Computed values

At the r²SCAN level, an In atom (bonded to 5 O and 1 H; to 6 O without the defect; 2.20 Å from the defect) at interstitial H (charge -1; as H on metal; nearest metals In at 2.1 Å, In at 2.2 Å, In at 2.4 Å, In at 2.5 Å and In at 3.2 Å) in amorphous In2O3 (remark: not checked against measurements; a learned potential made the glass; usually not the lowest form at this charge; includes a lasting rearrangement of the glass; without the cell's charged background, about 0.2 eV higher per unit of positive charge; with the core hole its sign may differ) shows an initial-state ΔBE(In 1s) vs. the In mean in the defect-free film of 0.15 eV and an initial-state indium 1s core-electron binding energy minus that of the same atom without the defect of 0.13 eV.
According to r²SCAN, an In atom (bonded to 5 O; 3.00 Å from the defect) at interstitial H (charge -1; as a hydroxyl; nearest metals Ga at 2.3 Å, Ga at 2.4 Å, In at 2.8 Å, In at 3.0 Å and In at 3.1 Å) in amorphous In-Ga oxide (In:Ga = 3:1) (remark: not checked against measurements; a learned potential made the glass; it may ionize in a larger cell; metals trap two of the electrons, and in HSE06 such forms are almost never as stable as charge +1; without the cell's charged background, about 0.2 eV higher per unit of positive charge; with the core hole its sign may differ) has an initial-state ΔBE(In 1s) vs. the In mean in the defect-free film of 0.00 eV and an initial-state indium 1s core-electron binding energy minus that of the same atom without the defect of 0.03 eV.